According to B3LYP-D4/C-PCM with no outer waters, the [Fe(H3SiO4)(OH)(H2O)4]⁺ cation in water (octahedral, sextet, ligand bound by 1 O, protonated at O ×3; ligand, in any protonation state: silicate) has a Fe–ligand bond length (O donor) of 1.888 Å, a d(Fe–OH) of 1.862 Å, a distance from Fe to the nearest coordinated water oxygen of 2.139 Å and a longest Fe–O(aqua) distance of 2.215 Å. At the B3LYP-D4/C-PCM with no outer waters level, the [Fe(NO3)(OH)(H2O)4]⁺ cation in water (octahedral, sextet, ligand bound by 1 O; ligand, in any protonation state: nitrate) (remark: a structure keeps a stray imaginary mode) shows a Fe–ligand bond length (O donor) of 2.067 Å, a d(Fe–OH) of 1.826 Å, a distance from Fe to the nearest coordinated water oxygen of 2.106 Å and a longest Fe–O(aqua) distance of 2.123 Å.